First-principles data

crystal  space group  case  functional  remark  result
HfZrO4  Pc  La on Zr's site next to Si on Hf's site, polar orthorhombic phase, Hf and Zr in alternate (001) planes, charge 0, spin 1/2, about C1 symmetry, nucleus: Hf with 7 O at 1.99 to 2.25 Å, 1.99 Å from the atom with the most spin  DD-PBE0 on HSE06 geometries  a lower, rearranged state exists  Voronoi spin population of the atom -0.015 electrons
4H-SiC  -  Rh_i defect, 4H polytype, charge +2, spin 1/2, about Cs symmetry, nucleus: C with 4 Si at 1.88 to 1.99 Å and 1 Rh at 2.32 Å, 2.32 Å from the atom with the most spin  r2SCAN on HSE06 geometries  -  Voronoi spin population of the atom 0.115 electrons
HfO2  Pca21  Sc on Hf's site next to Ti on Hf's site, charge 0, spin 1/2, about C1 symmetry, nucleus: Sc with 7 O at 2.05 to 2.38 Å, part of the defect, 2.38 Å from the atom with the most spin  PBEsol on HSE06 geometries  a lower, rearranged state exists; the electron may be partly the host's own  Voronoi spin population of the atom -0.005 electrons
m-ZrO2  -  Mn_Zr defect, charge 0, spin 3/2, about C1 symmetry, nucleus: Zr with 7 O at 2.04 to 2.26 Å, 3.12 Å from the atom with the most spin  DD-PBE0 on HSE06 geometries  -  Voronoi spin population of the atom 0.003 electrons
θ-Al2O3  -  F_O-N_O, charge +1, spin 1/2, on the O site with 3 Al at a mean 1.83 Å and the O site with 3 Al at a mean 1.79 Å, about C1 symmetry, nucleus: Al with 4 O at 1.86 to 1.99 Å and 1 N at 1.88 Å, 1.88 Å from the atom with the most spin  r2SCAN on HSE06 geometries  -  Voronoi spin population of the atom -0.002 electrons
diamond cubic Si  Fd-3m  N_Si-Se_Si, charge 0, spin 1/2, about C3v symmetry, nucleus: Si with 3 Si at 2.33 to 2.35 Å and 1 Se at 2.42 Å, with the most spin, mean of 3 alike  DD-PBE0 on HSE06 geometries  the cell is far too small for this state; sensitive to the k-mesh  Voronoi spin population of the atom 0.058 electrons
zinc-blende GaAs  F-43m  Ga_As-Ga_As, charge +1, spin 1/2, about Cs symmetry, nucleus: Ga with 3 As at 2.44 to 2.46 Å and 1 Ga at 2.56 Å, 2.56 Å from the atom with the most spin, mean of 2 alike  DD-PBE0 on HSE06 geometries  the ground state is unsure  Voronoi spin population of the atom 0.123 electrons
ZB InP  -  Cd_In-Cd_In, charge -1, spin 1/2, about C2v symmetry, nucleus: P with 3 In at 2.54 to 2.55 Å and 1 Cd at 2.58 Å, 4.14 Å from the atom with the most spin, mean of 2 alike  r2SCAN on HSE06 geometries  probably depends on the cell's size  Voronoi spin population of the atom 0.091 electrons
cubic GaP  -  N_P-S_P, charge 0, spin 1/2, about Cs symmetry, nucleus: Ga with 1 N at 2.03 Å and 3 P at 2.39 to 2.42 Å, 3.28 Å from the atom with the most spin, mean of 2 alike  DFT-HSE06  this charge is never the stable one  Voronoi spin population of the atom 0.037 electrons; integrated s spin density inside the atomic PAW sphere 0.006 electrons; p-orbital spin population in the atom's PAW sphere 0.011 electrons; atomic d spin population ρd (PAW sphere) 0.003 electrons
cubic Y2O3  -  Cu_Y defect, charge -1, spin 1/2, on the Y site with 6 O at a mean 2.28 Å, about C1 symmetry, nucleus: Y with 6 O at 2.24 to 2.32 Å, 3.29 Å from the atom with the most spin  DFT-HSE06  -  Voronoi spin population of the atom -0.001 electrons; atomic d spin population ρd (PAW sphere) -0.002 electrons